ωB97X-D3(BJ) predicts that gaseous PdBr⁺ (triplet, cation of: palladium monobromide) has a d(Pd–Br) of 2.350 Å.